First-principles data

We ran MS0 on In3GaAl2Sb5P [Cm] and found that its average electron effective mass is 0.05 m_0. We ran HSE06+D3 on orthorhombic Ge₂H₆O₂S [Cmcm] (uniaxially strained by -2.25% along [010]) and found that its average electron effective mass is 0.77 m_0. We ran BLYP on tetragonal LiAuAl₂Se₄ [I4̄2m] and found that its average electron effective mass is 0.19 m_0. When monoclinic C₁₂H₁₆CdN₂O₈ [C2/m] (at 6 gigapascals) is calculated with r²SCAN+D3(BJ), the average electron effective mass is 1.49 m_0. When orthorhombic SnGeO₃ [Cmcm] is calculated with GGA-PBEsol, the average electron effective mass is 0.45 m_0. When monoclinic CuNCO [Cm] is calculated with r²SCAN+rVV10, the average electron effective mass is 1.35 m_0. We ran GGA-PBEsol on BaCa4Te3Se2 [Cm] (+2.4% biaxial strain in the (010) plane, other dimensions held) (remark: doubtful) and found that its average electron effective mass is 0.38 m_0. We ran AM05 on SbTlF6 [R-3] and found that its average electron effective mass is 1.37 m_0.